According to SevenNet-l3i5 (machine-learned potential), MnFe3PdNi5 (Pmm2, #25) has a bulk modulus K of 196 GPa.

At the r2SCAN level, KC2N2Br (C2/m, #12) shows a bulk modulus K of 13 GPa.

At the HSE06 level, Y2Rh3Cu (R-3m, #166) shows a bulk modulus K of 144 GPa.

According to r2SCAN, NiPtAl (Pnma, #62) has a bulk modulus K of 206 GPa.